Computed values

Q: What does WC give for α′-Ag3In (Pm-3m) (+0.5% uniaxial strain along [111]) (remark: doubtful: the k-mesh, or the interpolation on it, may be too coarse; without LO-TO splitting)?
A: The ω_max(Γ) is 166 cm-1.